* orthorhombic BiF$_{3}$, hole carriers: HSE06 + SOC Seebeck coefficient S at T = 900 K and doping concentration 1e+18 cm⁻³ 828 uV/K, Seebeck coefficient S at T = 900 K and doping concentration 1e+19 cm⁻³ 629 uV/K, Seebeck coefficient S at T = 900 K and doping concentration 1e+20 cm⁻³ 431 uV/K, Seebeck coefficient S at T = 900 K and doping concentration 1e+21 cm⁻³ 232 uV/K
* Pt$_{3}$Li$_{4}$Si (space group R32), negative charge carriers (e⁻): r2SCAN + SOC (remark: The undoped crystal's own electrons and holes change the coefficient by 10 μV/K or more up to 10²¹ per cm³ at 300 K, up to 10²¹ at 600 K and up to 10²¹ at 900 K, and the second set's often at heavier doping and lower temperature too. Those values, of which some even have their sign reversed, hang on the overlap, and on giving electrons and holes the same relaxation time. HSE06 gives these bands no gap) Seebeck coefficient S at T = 900 K and doping concentration 1e+18 cm⁻³ 2 uV/K, Seebeck coefficient S at T = 900 K and doping concentration 1e+19 cm⁻³ 2 uV/K, Seebeck coefficient S at T = 900 K and doping concentration 1e+20 cm⁻³ 2 uV/K, Seebeck coefficient S at T = 900 K and doping concentration 1e+21 cm⁻³ 1 uV/K
* Cd(CH$_{4}$N$_{2}$S)$_{2}$(SCN)$_{2}$·2H$_{2}$O (space group P$\bar{1}$), negative charge carriers (e⁻): r2SCAN + SOC Seebeck coefficient S at T = 900 K and doping concentration 1e+18 cm⁻³ -737 uV/K, Seebeck coefficient S at T = 900 K and doping concentration 1e+19 cm⁻³ -539 uV/K, Seebeck coefficient S at T = 900 K and doping concentration 1e+20 cm⁻³ -340 uV/K, Seebeck coefficient S at T = 900 K and doping concentration 1e+21 cm⁻³ -134 uV/K
* TlNaK$_{2}$F$_{6}$ (space group Fm$\bar{3}$m), hole carriers: r2SCAN + SOC (remark: The holes are so heavy that they may hop rather than move in bands, which the calculation assumes) Seebeck coefficient S at T = 900 K and doping concentration 1e+18 cm⁻³ 934 uV/K, Seebeck coefficient S at T = 900 K and doping concentration 1e+19 cm⁻³ 736 uV/K, Seebeck coefficient S at T = 900 K and doping concentration 1e+20 cm⁻³ 538 uV/K, Seebeck coefficient S at T = 900 K and doping concentration 1e+21 cm⁻³ 337 uV/K
* AgNO3 (space group Pbca), electrons: HSE06 + SOC Seebeck coefficient S at T = 900 K and doping concentration 1e+18 cm⁻³ -709 uV/K, Seebeck coefficient S at T = 900 K and doping concentration 1e+19 cm⁻³ -511 uV/K, Seebeck coefficient S at T = 900 K and doping concentration 1e+20 cm⁻³ -316 uV/K, Seebeck coefficient S at T = 900 K and doping concentration 1e+21 cm⁻³ -142 uV/K
* TaLaBa$_{2}$O$_{6}$ (space group P2$_{1}$/c), negative charge carriers (e⁻): r2SCAN + SOC Seebeck coefficient S at T = 900 K and doping concentration 1e+18 cm⁻³ -745 uV/K, Seebeck coefficient S at T = 900 K and doping concentration 1e+19 cm⁻³ -547 uV/K, Seebeck coefficient S at T = 900 K and doping concentration 1e+20 cm⁻³ -351 uV/K, Seebeck coefficient S at T = 900 K and doping concentration 1e+21 cm⁻³ -169 uV/K
* Ga$_{2}$Ag$_{2}$Te$_{3}$Se (space group C2), hole carriers: r2SCAN + SOC (remark: The undoped crystal's own electrons and holes change the coefficient by 10 μV/K or more up to 10¹⁸ per cm³ at 900 K, and the second set's often at heavier doping and lower temperature too. Those values hang on the gap, and on giving electrons and holes the same relaxation time. r2SCAN usually makes a gap too narrow. HSE06 gives these bands a gap of 1.11 eV) Seebeck coefficient S at T = 900 K and doping concentration 1e+18 cm⁻³ 342 uV/K, Seebeck coefficient S at T = 900 K and doping concentration 1e+19 cm⁻³ 418 uV/K, Seebeck coefficient S at T = 900 K and doping concentration 1e+20 cm⁻³ 242 uV/K, Seebeck coefficient S at T = 900 K and doping concentration 1e+21 cm⁻³ 101 uV/K
* D022 Al$_{3}$Nb (space group I4/mmm), hole carriers: r2SCAN + SOC (remark: The undoped crystal's own electrons and holes change the coefficient by 10 μV/K or more up to 10²¹ per cm³ at 300 K, up to 10²¹ at 600 K and up to 10²¹ at 900 K, and the second set's often at heavier doping and lower temperature too. Those values hang on the overlap, and on giving electrons and holes the same relaxation time. HSE06 gives these bands no gap) Seebeck coefficient S at T = 900 K and doping concentration 1e+18 cm⁻³ 19 uV/K, Seebeck coefficient S at T = 900 K and doping concentration 1e+19 cm⁻³ 19 uV/K, Seebeck coefficient S at T = 900 K and doping concentration 1e+20 cm⁻³ 24 uV/K, Seebeck coefficient S at T = 900 K and doping concentration 1e+21 cm⁻³ 55 uV/K